Computed values

* atomic N adsorbed on InP(100)-(2×2), ending in P dimers with one H each, coverage of 0.72 nm⁻²: r²SCAN+rVV10 (remark: at best metastable, as a reacted form is lower in r2SCAN+rVV10) shortest bond from adsorbate N to surface In 2.22 Å, shortest bond from adsorbate N to surface P 1.62 Å